DFT results

According to r²SCAN, BaAg₂GeSSe₃ in P1, triclinic (-1% strain applied along the [100] axis) has a strain-induced change in total energy of 0.339 meV atom⁻¹ and a σ (uniaxial, tension positive) of -0.413 GPa.
According to PBEsol, La₂O₂Te in I4/mmm, tetragonal (+2.25% strain applied along the [110] axis) has a strain-induced change in total energy of 4.171 meV atom⁻¹ and a σ (uniaxial, tension positive) of 2.820 GPa.
At the r²SCAN level, PbSn₄SeTe₄ in I4mm, tetragonal (biaxial ε∥ = +3%, (100) plane) shows a strain-induced change in total energy of 9.514 meV atom⁻¹ and an avg. in-plane stress (+ = tension) of 1.509 GPa.
According to PBEsol, AuAlS2 in C2/c (+0.75% biaxial strain in the (001) plane) has a strain-induced change in total energy of 0.804 meV atom⁻¹ and an avg. in-plane stress (+ = tension) of 0.927 GPa.